Computed values

| Formula | Space group | Case | Theory | Remark | Quadrupole coupling eQVzz/h of ¹¹⁵In [MHz] | Net spin on the atom (in its Voronoi cell) [electrons] |
|---|---|---|---|---|---|---|
| c-indium sesquioxide | - | point defect N_O, charge 0, spin 1/2, about C1 symmetry, nucleus: In with 5 O at 2.14 to 2.27 Å and 1 N at 2.18 Å, 2.18 Å from the atom with the most spin | DD-PBE0 on HSE06 geometries | - | -88.2 | -0.006 |
| InGaZnO4 | P2/m | Li on Zn's site next to a vacancy of O, Ga and Zn ordered in rows, charge 0, spin 1/2, on the O site with 3 In and 1 Zn at a mean 2.12 Å, about Cs symmetry, nucleus: In with 5 O at 2.13 to 2.19 Å, with the most spin | PBEsol on HSE06 geometries | this charge is never the stable one | 171 | 0.133 |